Calculated properties

## orthorhombic RhPt (Pmmn, orthorhombic)
OFR2 results
electronic density of states near the Fermi level (within about 0.2 eV): 1.645 states/eV per atom
average electron speed at the Fermi level: 3.300 10⁵ m/s
structural energy difference relative to the P4/mmm form: -4.15 meV/atom

## tetragonal K$_2$TlPO$_4$ (I$\bar{4}$2m, tetragonal)
r2SCAN meta-GGA results
cell volume per atom: 18 A^3/atom